Crystal & Symmetry & System & Theory & Remark & Result \\
\hline
CsRbMnCl4Br2 & I-4m2 & on the lattice of CsKMnCl4Br2 & PBEsol+U & - & largest local magnetic moment (spin contribution) 3.570 μ_B \\
BaLaFeSnO$_6$ & Pc, #7 & spins alternating (001) planes & r²SCAN & - & largest local magnetic moment (spin contribution) 4.022 μ_B; relative energy vs. the run started from ferromagnetic order -38.78 meV per Fe atom \\
wolframite-type ferric niobate & - & +1% biaxial strain in the (001) plane & mBJ & - & largest local magnetic moment (spin contribution) 4.160 μ_B \\
ordered Sr$_{0.5}$Ca$_{0.5}$FeO$_2$ & I4/mmm, #139 & - & HSE & - & largest local magnetic moment (spin contribution) 3.665 μ_B \\
MgCrF$_5$ & C2/c, #15 & spins up-up-down-down & r²SCANh & - & largest local magnetic moment (spin contribution) 2.851 μ_B; relative energy (ferromagnetic start = 0) 0.376 meV per Cr atom \\
KVSe$_2$O$_8$ & C2/m, #12 & on the lattice of KVS2O8 & rMGGAC & - & largest local magnetic moment (spin contribution) 0.013 μ_B \\
Ti3VO8 & C222 & - & r²SCAN & - & largest local magnetic moment (spin contribution) 0.917 μ_B \\
Ba2FeNbO6 & Fm-3m & - & r²SCAN & not the ground state & largest local magnetic moment (spin contribution) 4.119 μ_B \\
β-oxygen & - & at 0.5 GPa & rev-vdW-DF2 & - & largest local magnetic moment (spin contribution) 0.813 μ_B \\
CdMnOS & Pmmn, #59 & spins 90° spiral & DFT-LDA & - & largest local magnetic moment (spin contribution) 3.044 μ_B \\
Pb$_4$MnSe$_2$Te$_3$ & I4mm, #107 & - & TASK & not the ground state & largest local magnetic moment (spin contribution) 4.617 μ_B \\
GdSiO & C2/m, #12 & - & TASK & - & largest local magnetic moment (spin contribution) 6.744 μ_B \\